At the PBEsol level, a lone Ta adatom on 3% biaxially compressed Al(111) (remark: not checked against measurements; the adatom is metastable, as it's lower once it enters or rearranges the surface) shows a lowest hopping diffusion barrier of 0.671 eV.
According to RPBE, Na adatom on θ-TaN(0001) with 1 ML NH at the next N sites (remark: the same calculation in r2SCAN+rVV10 missed its lab check on barriers; an idealized termination) has a lowest hopping diffusion barrier of 0.258 eV.
At the PBEsol level, a single In adatom on Ir(111) (remark: the same calculation in r2SCAN+rVV10 missed its lab check on barriers) shows a lowest hopping diffusion barrier of 0.064 eV.
According to RPBE, Bi/Os(0001) (single adatom) (remark: the same calculation in r2SCAN+rVV10 missed its lab check on barriers) has a lowest hopping diffusion barrier of 0.135 eV.
According to PBEsol, an adsorbed Co monomer on Cu(100) with a quarter monolayer of Co alloyed into the top layer (remark: not checked against measurements; a lower route may have been missed; a lower site may have been missed; the added element's arrangement is assumed) has a lowest hopping diffusion barrier of 1.340 eV.
According to PBEsol, a single Mn adatom on bare InAs(110) (remark: the same calculation in r2SCAN+rVV10 missed its lab check on barriers; the adatom is metastable, as it's lower once it enters or rearranges the surface; it may sink or react before it hops) has a lowest hopping diffusion barrier of 0.427 eV and a second-lowest directional hopping barrier for surface diffusion of 1.263 eV.
At the RPBE level, a single Pt adatom on Pt(111) with 3% in-plane biaxial tension (remark: not checked against measurements) shows a lowest hopping diffusion barrier of 0.413 eV.
According to r2SCAN+rVV10, O/Zr(0001) (single adatom) (remark: this method missed its lab check on barriers; the slab's magnetism may be an artefact) has a lowest hopping diffusion barrier of 0.838 eV.